Within LAK on r²SCAN geometries, a Ga atom (bonded to 4 O; 3.55 Å from the defect) at an O vacancy (charge +2; the missing O was bonded to 2 In and 1 Ga; nearest metals Ga at 2.2 Å, In at 2.5 Å, Ga at 2.5 Å, In at 2.9 Å and In at 3.5 Å) in In-Ga-O in the amorphous phase (In:Ga at. ratio 1:2) (remark: such values missed their lab check; a learned potential made the glass) is found to have a ⁷¹Ga quadrupolar coupling constant C_Q of 18.4 MHz.
Within optB86b-vdW on r²SCAN geometries, Re diffusion by exchange with a vacancy in titanium monosilicide [No. 62] (Ti-site substitution plus Ti vacancy, b < c < a cell convention) (remark: the same calculation in r2SCAN missed its lab check) is found to have an activation energy for diffusion with a frozen-in vacancy concentration of 2.98 eV.
Ti/Pt(111) (single adatom, 3% biaxial compression) was studied in RPBE (remark: the same calculation in r2SCAN+rVV10 missed its lab check on metal adatoms), where its energy change on adsorbing an isolated atom on the surface (negative if bound) equals -6.147 eV.
Within r²SCAN ΔSCF, an O atom (bonded to 3 Zr at 2.00 to 2.25 Å; 1.9 Å from the defect's centre; 5.3 Å into the amorphous ZrO2 from the electrode's outer plane) at an O vacancy (4.1 Å into the amorphous ZrO2 from the electrode's outer plane) in a stack of amorphous ZrO2 sandwiched between TiN(001) electrodes with 5.2 additional O atoms/nm² (remark: atoms' shifts narrowly missed their lab check; one small model of the interface; includes a wider rearrangement of the stack; atoms move off their sites; a lower structure may be missing; the oxide's binding energies are probably too high) is found to have an O 1s core-electron binding energy (CEBE) from the Fermi level, with one-line calibration to experiment of 529.89 eV.
Within r2SCAN meta-GGA, polar Pca2₁ orthorhombic Hf0.5Zr0.5O2 (epitaxially strained to the (011) plane of the polar phase at 0% biaxial strain, in its own lowest-energy orientation, single Hf16Zr16O64 SQS) (remark: not checked against measurements) is found to have a film energy relative to the polar orthorhombic phase (Pca2_1) film of 0.0 meV per formula unit.
Within G0W0@ωB97X-D3(BJ)//ωB97X-D3(BJ), gaseous P(O)H (name: hydridooxophosphorus) is found to have an ionization energy of occupied level 1, counted from the highest, degenerate levels grouped of 10.4 eV, an ionization energy of occupied level 2, counted from the highest, degenerate levels grouped of 13.6 eV, an ionization energy of occupied level 3, counted from the highest, degenerate levels grouped of 15.0 eV and an ionization energy of occupied level 4, counted from the highest, degenerate levels grouped of 19.5 eV.
An N atom (bonded to 2 C and Zr) of intact adsorbed ZrCp(NMe2)3 on hydroxylated monoclinic ZrO2(-111), with 4.5 bridging OH per nm² (coverage 0.75 per nm²) was studied in r²SCAN+rVV10 (remark: partly dissociated, with a bond stretched by over 18%; a bond of the surface opens), where its d(N–C) equals 1.45 Å, its d(N–Zr) equals 2.13 Å and its height h above the top non-H atom of the adsorbate-free slab equals 3.4 Å.
Within PBEsol with a finer k-mesh on r²SCAN+rVV10 geometries, a shorted capacitor of wurtzite Al0.67Sc0.33N (0001) on Al(111) and under Ru(0001) (8 cation planes thick, ordered alloy with zigzag chains of the rarer cation, fcc Al and hcp Ru strained to fit the film, abrupt single-domain model) (remark: not checked against measurements; an electrode reconstructed) is found to have an energy of the up-polarized state relative to the down-polarized state of -0.74 J/m2.